{"compound": "chlorine diffusion along the Σ=5 (001) twist boundary of face-centred cubic Ir", "method": "RPBE", "remark": "the same calculation in r2SCAN missed its lab check; may depend on the cell's width", "chlorine interstitial or interstitialcy migration barrier in the [310] direction [eV]": 1.96, "chlorine interstitial or interstitialcy migration barrier in the [1̄30] direction [eV]": 1.96}
{"compound": "Al(111) (clean surface)", "system": "ordered monolayer of the sulfonic acid C4H10O3S (R-SO3H → RSO3* + ½ H2, R = butyl)", "method": "optB88-vdW on rev-vdW-DF2 geometries", "remark": "not checked against measurements; a thicker slab binds a little more weakly; a small difference, which magnifies errors", "reaction energy per additional molecule as coverage goes from 3.63 to 4.15 nm⁻² (negative if favourable) [eV]": -2.9, "reaction energy per additional molecule as coverage goes from 4.15 to 4.84 nm⁻² (negative if favourable) [eV]": -1.6}